When BaAl4 (I4/mmm) is measured, the formation enthalpy is -28 kcal/mol (298 K). Within PET-OMAD-S (machine-learned potential), BaAl4 [I4/mmm] is found to have a formation enthalpy of -0.22 eV atom⁻¹.

Within HSEsol, Mo_{Te}^0 in 2H-molybdenum(IV) telluride [P63/mmc, #194] (+1% biaxial strain in the (0001) plane, 24-atom supercell) (remark: doubtful) is found to have a net spin magnetisation per cell of 0.500 μ_B and a largest atomic spin magnetic moment of 0.580 μ_B.